First-principles data

## CoPtGe₄ (R3̄m)
r2SCAN results
ΔH_f: -0.2 eV per atom

## Cr₄AuGaC₂ (P6̄m2)
r2SCAN results
ΔH_f: 0.1 eV per atom